DFT results

Compound; Space group; Method; Rb-projected mean phonon frequency [cm-1]; Cr-projected mean phonon frequency [cm-1]; Se-projected mean phonon frequency [cm-1]
RbCrSe2; R3m; r²SCAN; 84; 210; 143